According to rev-vdW-DF2//r2SCAN+rVV10, the reaction O-H* + SiMe(NMe2)3 → O-SiMe(NMe2)2* + HNMe2 (first ligand exchange) on OH-covered a-SiO2 with 4.1 OH sites per nm² (1.45 nm² supercell) (remark: not checked against measurements; one patch of a glass that a learned potential made) has an adsorption energy before reaction (negative if bound) of -1.29 eV, a reaction energy (from the separated reactants to the separated products) of -1.41 eV, a reaction energy (from the separated reactants to the adsorbed products, before desorption) of -1.85 eV and a desorption energy of the gaseous product of 0.44 eV.